Hg4CdS5 [R3m]
functional: MACE-MPA-0 (machine-learned potential)
remark: without LO-TO splitting
highest zone-center phonon frequency: 265 cm-1

Al6Sb5As [Pm], uniaxial strain ∥ [100]: +3%
functional: GGA-PBEsol
volume: 28.6 Å³/atom